Calculated properties

Calculations on Ni3TiTe5 [P63/mmc] with r²SCAN+rVV10 yield a calculated band gap of 0.00 eV.
With r²SCAN+U, we obtain for Na2WTcO6 [#14] a mean atomic volume of 11.2 Å³ per atom.
With DFT-r2SCAN, we obtain for pseudobrookite-type trititanium pentoxide a net magnetic moment μ of 0.25 μ_B/atom.
With DFT-r2SCAN, we obtain for Mn2HgGa [#123] a formation energy from the elements of -0.05 eV/atom.
Calculations on InMoO3 [#2] with DFT-r2SCAN yield a net magnetic moment μ of 0.00 μ_B/atom.
With r²SCAN+rVV10, we obtain for Y2BiO5 [P21/c] (no spin) a formation energy from the elements of -2.90 eV/atom.
With r²SCAN+rVV10, we obtain for Ru2OBr2Cl4 [#12] a formation energy from the elements of -0.75 eV/atom.
Calculations on K3Ca2Ni4Fe2O16 [P-3m1] with DFT-r2SCAN (remark: the magnetic order is undecided) yield a largest atom-resolved magnetic moment of 1.21 μ_B, a saturation magnetisation μ_0M_s of 0.21 T, a magnitude of the spin polarization at the Fermi level of 53 % and an energy gain of the FM state over the most stable alternative spin configuration of 1 meV per magnetic atom.